Compound & Symmetry & Case & Method & Remark & Bulk modulus B [GPa] & observed \\
\hline
Al2SeS & P-6m2 & - & LDA & - & 34 & - \\
rock-salt KCl & - & - & r²SCAN+rVV10 & - & 21 & bulk modulus = 17.4 GPa (rocksalt, 293 K) \\
scandium indium nitride (Sc3InN4) & #47 & - & PET-MAD-S 1.6 (machine-learned potential) & - & 193 & - \\
Al3NiN & Pm-3m & - & SevenNet-l3i5 (machine-learned potential) & - & 235 & - \\
Fe-Co-Ni compound Fe3CoNi8 & #47 & - & MACE-MPA-0 (machine-learned potential) & - & 206 & - \\
fcc Fe & #225 & - & PBE & not the ground state; doubtful & 182 & bulk modulus = 127 GPa (fcc, zero-pressure term of linear pressure fit, synchrotron X-ray diffraction) \\
In2AlPAs2 & #119 & on the lattice of In2GaPAs2 & PET-OMat-S+D3(BJ) (machine-learned potential) & - & 61 & - \\
ruthenium cobalt nickel silicide (RuCoNiSi6) & #44 & - & PET-OMat-S (machine-learned potential) & - & 163 & - \\
B3NPAs & #156 & - & PET-MAD-S 1.6 (machine-learned potential) & - & 189 & - \\
niobium arsenide (Nb2As3) & #12 & - & SevenNet-l3i5 (machine-learned potential) & - & 93 & - \\
LiSbCr4O8 & #44 & - & SevenNet-0 (machine-learned potential) & doubtful & 134 & - \\
cubic Li3Bi & #225 & - & PBE & - & 28 & - \\
gallium aluminum nitride (Ga2AlN3) & #156 & - & PBE & - & 179 & - \\
palladium nickel silicide (PdNi3Si4) & #6 & - & PET-OMat-S (machine-learned potential) & - & 158 & - \\
SiGe & #166 & - & Tersoff (force field) & - & 86 & - \\
NiAs-type TiAs & #194 & started as NiAs type & PET-OMat-S (machine-learned potential) & - & 112 & - \\